First-principles data

Nb replacing Zr (Nb_Zr) (6-fold site) in Zr3Sc2C4 (C2/m) (1 out of 9) was studied in PBEsol, where its substitution energy equals 0.0 eV.
Al replacing Ge (Al_Ge) in Hf2Ge (I4/mcm) (1 out of 8) was studied in rev-vdW-DF2 (remark: doubtful: it includes the strain energy of another functional's geometry), where its substitution energy equals 0.9 eV.
Sn replacing Sb (Sn_Sb) (site 3 of 4) in InNa3Sb2 (P21/c) (1 out of 16) was studied in r2SCAN, where its substitution energy equals 1.2 eV.
Mn substituting for Mg in MgLa5Sc2 (I4mm) (1 in 4) was studied in MACE-MPA-0 (machine-learned potential) (remark: doubtful: the cells may differ in a second way, such as a distortion that only some of them made, so their differences needn't come from the stated change), where its substitution energy equals 1.1 eV.